First-principles data

Al2B4As3PSb2 [Cm] (+3% uniaxial strain along [010]) was studied in DFT (PBEsol), where its volume per atom equals 18 A^3/atom.

PtNiSi2 [Pm] (-0.8% biaxial strain in the (001) plane) was studied in r2SCAN meta-GGA, where its longest Ni bond length in the first coordination shell equals 2.842 Å and its (001) out-of-plane strain equals 0.794 %.

As2SeO6 [Ccce] was studied in r2SCAN meta-GGA (remark: doubtful: it relaxed to a cell whose proportions differ from the given one's by over 8%), where its hole conductivity effective mass (directional harmonic mean) equals 0.540 m0 and its median energy of optical transitions equals 5.223 eV.

Cs2LiRhF6 [P-3m1] (+2% uniaxial strain along [11-20]) was studied in DFT (PBEsol), where its lattice constant a equals 6.164 Å, its unit-cell parameter c equals 5.133 Å, its D_calc equals 4.749 g/cm3, its average nearest-neighbor distance equals 2.207 Å, its smallest first-neighbour distance of rhodium equals 1.980 Å and its longest Rh bond length in the first coordination shell equals 1.981 Å.

Within rVV10, arsenic trioxide [R3m] (-1% uniaxial strain along [1-100]) (remark: doubtful: it relaxed to a cell whose proportions differ from the given one's by over 8%) is found to have a hole conductivity effective mass (directional harmonic mean) of 1.140 m0, a total energy per atom referenced to zero strain of 0.619 meV atom⁻¹ and a σ (uniaxial, tension positive) of -1.096 GPa.

Hf3Zr2Se7Te3 [P3m1] was studied in r2SCAN+D3(BJ), where its volume per atom equals 27 A^3/atom.

Within PET-OMat-S (machine-learned potential), CaGaSbS [R3m] is found to have an E_f of -0.9 eV atom⁻¹.

Fe4STe3 [P4mm] (+4.5% biaxial strain in the (001) plane, other dimensions held) was studied in rev-vdW-DF2, where its calculated VBM–CBM gap equals 0.0 eV.

Within TM, PdAuAl2 [P-3m1] is found to have an E_f of -0.3 eV atom⁻¹.

TlInSe [C2/m] (+1.5% biaxial strain in the (001) plane) was studied in DFT-LDA, where its volume per atom equals 28 A^3/atom.

KAg2PSe4 [I222] was studied in MGGAC, where its hole conductivity effective mass (directional harmonic mean) equals 0.413 m0.

Within DFT (PBEsol), SrZnTi2N4 [P4mm] is found to have a volume per atom of 13 A^3/atom.

Within HSE06 hybrid DFT, ZrAg5 [P4/mmm] is found to have a calculated VBM–CBM gap of 0.0 eV.

Within mBEEF, Hg8SSe7 [P3m1] (remark: doubtful: it includes the strain energy of another functional's geometry) is found to have an E_f of -0.2 eV atom⁻¹.

As measured, unstrained Bi2Se3 (tetradymite, R-3m) has a band gap of 0.27 eV (298 K). rhombohedral bismuth selenide (+3% uniaxial strain along [1-100]) was studied in PBEsol+D3(BJ), where its calculated E_g (direct) equals 0.270 eV.

Fe5Si [P-3m1] (+1% biaxial strain in the (0001) plane) was studied in DFT (PBEsol), where its mean density of states in a window of roughly ±0.2 eV centred on E_F equals 0.766 states/eV per atom, its spin polarization P close to the Fermi level equals -21.82 %, its maximum local spin moment equals 2.335 μB, its magneto-crystalline anisotropy energy per atom (positive values indicate an easy axis) equals -0.012 meV atom⁻¹, its magneto-crystalline anisotropy energy (MAE) per volume (positive values favour an easy axis) equals -0.178 MJ/m³ and its element-resolved orbital moment for the most magnetic element equals 0.039 μB.

Rh2Pt3Cu2 [R3m] (on the lattice of Co2Pt3Cu2) was studied in DFT (PBEsol) (remark: doubtful), where its mean density of states in a window of roughly ±0.2 eV centred on E_F equals 1.175 states/eV per atom.

VCo2Ge [Fm-3m] was studied in r2SCAN meta-GGA, where its B_0 equals 221 GPa.

Within DFT (PBEsol), HfTi2Zn3 [P4/mmm] (remark: without LO-TO splitting) is found to have a highest optical phonon frequency at Γ of 248 cm-1.

lead zirconate [Amm2] (-1.5% uniaxial strain along [001]) was studied in DFT (PBEsol), where its hole conductivity effective mass (directional harmonic mean) equals 0.567 m0, its total energy per atom referenced to zero strain equals 1.422 meV atom⁻¹ and its σ (uniaxial, tension positive) equals -2.114 GPa.

Within evGW0@r2SCAN, Bi2SiN2O2 [P-3m1] is found to have a calculated VBM–CBM gap of 1.9 eV.

WZnAl2 [I-4m2] was studied in BEEF-vdW, where its volume per atom equals 15 A^3/atom.

Cu4P3S4 [P-1] (-2.4% biaxial strain in the (001) plane) was studied in MACE-MPA-0 (machine-learned potential), where its volume per atom equals 19 A^3/atom.

Hf4Zr2FeAs2 [Amm2] (-3% uniaxial strain along [010]) was studied in MACE-MPA-0 (machine-learned potential), where its total energy per atom referenced to zero strain equals 7.720 meV atom⁻¹ and its σ (uniaxial, tension positive) equals -4.278 GPa.